According to RPBE ΔSCF on r2SCAN+rVV10 geometries, a surface Ta atom (bonded to H and 3 N, and to C of the adsorbate; level with the adsorbate-free surface's top heavy atom) beside reacted SiMe3(NMe2) (split into C4H12NSi (on Ta), CH2 (on Ta) and H (on Ta)) on bare θ-TaN(0001), ending in Ta (adsorbed at an areal density of 1.12/nm²) (remark: its lab check passed, but had no case like this; the surface is metastable, as it has a lower form; other products may be lower) has a Ta 4f7/2 binding energy shift relative to the substrate peak of -0.61 eV.